First-principles data

HSE06 on r2SCAN geometries predicts that an O atom (bonded to 1 In and 2 Ga; 2.75 Å from the defect) at interstitial H (charge -1; as H on metal; nearest metals In at 1.8 Å, Ga at 2.0 Å, Zn at 2.0 Å, Ga at 2.8 Å and Ga at 3.1 Å) in amorphous In-Ga-Zn oxide (In:Ga:Zn = 3:2:1) (remark: such values missed their lab check; a learned potential made the glass; usually not the lowest form at this charge) has a ¹⁷O quadrupole coupling C_Q (eQV_zz/h) of 6.48 MHz.